Computed values

At the DFT (r2SCAN) level, Ag2HgSnSe4 (Pmn21, #31) shows a ΔHf of -0.3 eV per atom.